Simulation summary

PBEsol run on Zn3Cd2MgS6 in Cm, neutral Zn-site vacancy (site 1 of 3), 36-atom cell, from the pure elements (remark: doubtful) finished: energy of formation = 4.30 eV
PBEsol run on Al3PSb2 in P3m1, neutral Sb-site vacancy (site 2 of 4), 36-atom cell, from the pure elements finished: energy of formation = 2.89 eV
PBEsol run on Ca5Ba4 in I4/mmm finished: N(E) within ~0.4 eV of E_F = 1.522 states/eV per atom
WC run on RhPd4Ni4 in I4/mmm, (110) surface, 11.2 Å film finished: electron work function = 4.93 eV
LDA run on (11-20)-oriented Ta3AsP2 surface in P-6m2, 9.9 Å film finished: electron work function = 4.56 eV
LDA run on Ca2Pd5PtAl4 in Cmmm finished: volume per atom = 17.0 Å^3/atom
LDA run on SnGeS3 in P21/c, free-standing 2D crystal, 1 layer finished: electron affinity χ = 3.86 eV
CHGNet 0.3.0 (machine-learned potential) run on (100)-oriented Ru2ErSi2 surface in I4/mmm, 4.1 Å film finished: γ_surf = 1.13 J/m²
PET-MAD-S 1.6+D3(BJ) (machine-learned potential) run on CuHg2BS4 in I-4, Ag substituting for Hg (site 1 of 2), 1 in 8 finished: ΔE_sub = 0.14 eV
r2SCAN run on Al6PtBa in P4/mmm, neutral Pt-site vacancy, 32-atom cell, from the pure elements finished: energy of formation = 4.52 eV
PET-OMAD-S (machine-learned potential) run on (110)-oriented IrV2Ti surface in Ama2, 7.8 Å film finished: γ_surf = 2.90 J/m²
PBEsol run on Y3Rh8Ga in Cm, neutral Y vacancy (next to 3 Ga, 12 Rh and 1 Y), 36-atom cell, from the pure elements finished: energy of formation = 3.30 eV
SevenNet-l3i5 (machine-learned potential) run on Nb2Te in C2/m, I-for-Te substitution (site 2 of 2), 1 in 12 finished: ΔE_sub = 0.70 eV
LDA run on SnGa2La5 in I4/mcm, neutral H at an interstitial site, 32-atom cell finished: N(E) within ~0.4 eV of E_F = 1.124 states/eV per atom
r2SCAN run on Al2Zn9Sc3 in C2/m, Zr-for-Sc substitution (12-fold site), 1 in 6 finished: N(E) within ~0.4 eV of E_F = 0.427 states/eV per atom
PBEsol run on Sc9ZrAl2 in P4/mmm, neutral Al-on-Sc antisite (site 3 of 4), 24-atom cell finished: N(E) within ~0.4 eV of E_F = 1.241 states/eV per atom
BEEF-vdW run on Mg6InBi5 in P-1, (010) surface, 13.1 Å film finished: N(E) within ~0.2 eV of E_F = 0.318 states/eV per atom
HSE06 run on CuCa2N2 in I4/mmm, neutral Ca-site vacancy, 25-atom cell, from the pure elements (remark: doubtful: it includes the strain energy of another functional's geometry) finished: energy of formation = 6.24 eV
PBEsol run on Ga3Al5As7Sb in Cm, neutral As vacancy (site 6 of 7), 32-atom cell finished: theoretical energy gap between occupied and unoccupied states = 0.000 eV
r2SCAN run on chalcopyrite CuGaS2 in I-42d, Ge substituting for S, 1 in 16 finished: cell parameter a = 5.320 Å, lattice parameter c = 10.63 Å, ⟨d⟩ from the doped site to its 4 NNs = 2.394 Å, lattice volume change on a per-atom basis = 1.169 %
PBEsol run on Ag2SrS2 in P-3m1, Pb-for-Sr substitution, 1 in 9 finished: ΔE_sub = 3.47 eV
HSEsol run on (10-10)-oriented Sc2As surface in P-62m, 6.3 Å film finished: N(E) within ~0.2 eV of E_F = 0.549 states/eV per atom
r2SCAN run on AlTaZrC in P63mc finished: volume per atom = 15.6 Å^3/atom
GAM run on (10-10)-oriented Ga6Ni2Co surface in P-3m1, 13.8 Å film (remark: doubtful: it includes the strain energy of another functional's geometry) finished: γ_surf = 1.17 J/m²